{"formula": "AgPd2Se4", "sg": "P2/m", "xc": "r2SCAN+rVV10", "E_f [eV/atom]": -0.26}
{"formula": "LaTa7O19", "sg": "P-6c2", "xc": "HSE06", "calculated lowest direct bandgap [eV]": 4.75, "ρ [g/cm3]": 8.44, "E_hull (compound itself excluded from the hull) [meV atom⁻¹]": -12}
{"formula": "SrZn2N2", "sg": "P-3m1", "xc": "HSE06", "E_f [eV/atom]": -0.29}
{"formula": "Sr3CaIr2O9", "sg": "P21/c", "xc": "r²SCAN", "ρ [g/cm3]": 6.98, "E_hull (compound itself excluded from the hull) [meV atom⁻¹]": 6, "energy of cohesion [eV/atom]": 5.34, "density of states at the Fermi energy [per eV per atom]": 0.18}
{"formula": "Na4Sn3S8", "sg": "C2/c", "xc": "an optimally tuned hybrid (PBE-based, with a spin-orbit correction)", "calculated lowest direct band gap minus fundamental band gap from the optimally tuned hybrid [eV]": 0.10}
{"formula": "La3Fe5O12", "sg": "Ia-3d", "xc": "r²SCAN", "maximum atomic magnetic moment μ_max [μ_B]": 3.84, "spontaneous magnetization [T]": 0.23, "magnetic energy difference ΔE = E_other − EFM (lowest-energy other order) [meV per magnetic atom]": -282}
{"formula": "Ti5TaN6", "sg": "C2/m", "case": "dilute O impurity", "xc": "r²SCAN", "enthalpy of solution of O substituting for N [eV]": -3.88, "solution energy of O on the N site at saturation [eV]": 0.37, "change in supercell volume on replacing one nitrogen atom with oxygen [Å3]": 1.3}
{"formula": "pyrochlore Y2Ge2O7", "sg": "Fd-3m", "case": "(211)-oriented surface", "xc": "band alignment in G0W0 (on r2SCAN's bands)", "G0W0 ionization potential of the most stable surface [eV]": 8.24, "E_vac − E_CBM (G_0W_0) [eV]": 2.30}